Relaxed structures from a DFT study of N on Te's site in ZnTe (F-43m)

They can include metastable forms, forms that only their symmetry keeps from distorting, and reference structures, such as a clean host or a free molecule. Many lattices were held, and may come from another functional. Learned potentials proposed many of the starting structures, and made any amorphous part.

A supercell with the defect (1 N, 31 Te and 32 Zn atoms, charge -1), relaxed in HSE06:
64
Lattice="0 0 12.2279 0 12.2279 0 -12.2279 0 0" pbc="T T T"
Zn -6.068 0.048 0.023
Zn -0.004 0.036 0
Zn -9.204 3.063 -0.001
Zn -6.074 6.113 0.003
Zn -9.217 9.127 0.023
Zn -3.054 9.134 0.004
Zn -2.679 3.44 0.377
Zn -0.38 5.738 0.377
Te -4.487 1.626 1.504
Te -7.64 4.586 1.531
N -1.528 4.587 1.529
Te -10.795 7.546 1.504
Te -7.639 10.698 1.531
Te -1.526 10.699 1.531
Te -10.794 1.626 1.552
Te -4.483 7.542 1.564
Zn -0.378 3.438 2.678
Zn -2.679 5.739 2.676
Zn -9.219 0.05 3.03
Zn -6.069 9.128 3.035
Zn -3.058 0.036 3.053
Zn -6.08 3.063 3.053
Zn -9.204 6.117 3.053
Zn -0.004 9.139 3.053
Te -1.505 1.626 4.49
Te -10.795 4.564 4.49
Te -4.487 4.612 4.491
Te -1.553 7.545 4.49
Te -7.643 1.54 4.576
Te -7.637 7.632 4.579
Te -10.709 10.703 4.576
Te -4.573 10.697 4.579
Zn -6.112 0.009 6.108
Zn -0.027 0.05 6.066
Zn -9.219 3.086 6.066
Zn -3.058 3.063 6.081
Zn -6.068 6.093 6.068
Zn -0.004 6.116 6.08
Zn -3.035 9.126 6.068
Zn -9.177 9.172 6.108
Te -10.709 1.54 7.641
Te -4.572 1.537 7.647
Te -7.639 4.585 7.646
Te -1.526 4.586 7.645
Te -10.706 7.631 7.647
Te -4.57 7.629 7.646
Te -7.64 10.699 7.645
Te -1.526 10.698 7.646
Zn -9.178 0.009 9.173
Zn -3.035 0.048 9.218
Zn -6.069 3.081 9.216
Zn -0.004 3.063 9.205
Zn -9.217 6.094 9.218
Zn -3.054 6.113 9.21
Zn -0.022 9.128 9.216
Zn -6.11 9.169 9.175
Te -7.638 1.537 10.713
Te -7.639 7.629 10.715
Te -10.706 10.697 10.713
Te -4.57 10.698 10.715
Te -1.553 1.626 10.798
Te -10.794 4.612 10.798
Te -4.483 4.552 10.802
Te -1.493 7.542 10.802

A supercell with the defect (1 N, 31 Te and 32 Zn atoms, charge -1), relaxed in PBEsol:
64
Lattice="0 0 12.2279 0 12.2279 0 -12.2279 0 0" pbc="T T T"
Zn -6.068 0.048 0.02
Zn -0.006 0.036 -0.001
Zn -6.072 6.112 0.004
Zn -9.217 9.127 0.02
Zn -3.053 9.131 0.005
Zn -2.678 3.441 0.378
Zn -0.382 5.738 0.378
Te -10.795 1.627 1.548
Te -4.486 1.626 1.506
Te -7.639 4.586 1.531
N -1.527 4.587 1.529
Te -10.795 7.545 1.506
Te -7.638 10.697 1.531
Te -1.526 10.699 1.531
Te -4.481 7.54 1.566
Zn -0.379 3.438 2.677
Zn -2.678 5.738 2.674
Zn -9.219 0.05 3.03
Zn -6.07 9.129 3.038
Zn -3.059 0.036 3.051
Zn -6.079 3.064 3.052
Zn -9.204 6.118 3.051
Zn -0.005 9.138 3.052
Te -1.509 1.627 4.489
Te -10.795 4.568 4.489
Te -4.485 4.611 4.49
Te -1.551 7.544 4.49
Te -7.643 1.541 4.575
Te -7.638 7.631 4.579
Te -10.71 10.702 4.575
Te -4.571 10.697 4.579
Zn -6.114 0.01 6.107
Zn -0.028 0.05 6.065
Zn -9.22 3.086 6.066
Zn -3.058 3.065 6.08
Zn -6.068 6.095 6.068
Zn -0.006 6.117 6.08
Zn -3.037 9.127 6.068
Zn -9.179 9.173 6.107
Te -10.711 1.541 7.642
Te -4.571 1.537 7.647
Te -7.638 4.585 7.647
Te -1.526 4.586 7.646
Te -10.706 7.63 7.647
Te -4.568 7.627 7.647
Te -7.64 10.699 7.646
Te -1.526 10.697 7.647
Zn -9.179 0.011 9.171
Zn -3.037 0.048 9.217
Zn -6.07 3.078 9.215
Zn -0.006 3.064 9.206
Zn -9.217 6.096 9.216
Zn -3.053 6.112 9.213
Zn -0.019 9.129 9.215
Zn -6.11 9.169 9.175
Te -7.638 1.537 10.714
Te -7.638 7.627 10.717
Te -10.706 10.697 10.714
Te -4.568 10.696 10.717
Te -1.551 1.626 10.8
Te -10.795 4.611 10.799
Te -4.481 4.55 10.804
Te -1.491 7.54 10.804
Zn -9.204 3.066 12.227

A supercell with the defect (1 N, 31 Te and 32 Zn atoms, charge -1), relaxed in RPBE:
64
Lattice="0 0 12.2279 0 12.2279 0 -12.2279 0 0" pbc="T T T"
Zn -6.068 0.048 0.023
Zn -6.071 6.113 0.002
Zn -9.217 9.127 0.023
Zn -3.054 9.13 0.004
Zn -2.685 3.432 0.371
Zn -0.373 5.745 0.371
Te -4.485 1.627 1.498
Te -7.639 4.586 1.53
N -1.526 4.586 1.53
Te -10.796 7.545 1.497
Te -7.638 10.697 1.531
Te -1.527 10.699 1.531
Te -10.796 1.628 1.556
Te -4.48 7.539 1.574
Zn -0.37 3.429 2.687
Zn -2.685 5.745 2.683
Zn -9.22 0.051 3.027
Zn -6.07 9.129 3.034
Zn -3.059 0.037 3.052
Zn -6.079 3.063 3.053
Zn -9.205 6.119 3.052
Zn -0.004 9.138 3.053
Te -1.5 1.628 4.488
Te -10.796 4.56 4.488
Te -4.485 4.619 4.489
Te -1.559 7.544 4.489
Te -7.643 1.54 4.576
Te -7.638 7.631 4.58
Te -10.71 10.702 4.576
Te -4.572 10.698 4.579
Zn -6.114 0.009 6.107
Zn -0.031 0.051 6.065
Zn -9.22 3.089 6.065
Zn -3.059 3.064 6.079
Zn -6.068 6.093 6.068
Zn -0.005 6.118 6.079
Zn -3.034 9.127 6.068
Zn -9.178 9.174 6.107
Te -10.71 1.541 7.642
Te -4.572 1.537 7.646
Te -7.638 4.585 7.647
Te -1.527 4.586 7.646
Te -10.706 7.631 7.646
Te -4.569 7.628 7.648
Te -7.64 10.699 7.646
Te -1.526 10.697 7.647
Zn -9.178 0.01 9.171
Zn -3.034 0.048 9.217
Zn -6.07 3.081 9.215
Zn -0.004 3.063 9.206
Zn -9.217 6.094 9.216
Zn -3.054 6.113 9.214
Zn -0.023 9.129 9.215
Zn -6.11 9.169 9.175
Te -7.638 1.536 10.713
Te -7.637 7.628 10.716
Te -10.706 10.698 10.713
Te -4.569 10.696 10.717
Te -1.559 1.627 10.8
Te -4.48 4.542 10.804
Te -10.796 4.619 10.8
Te -1.483 7.539 10.805
Zn -0.005 0.037 12.226
Zn -9.205 3.065 12.226
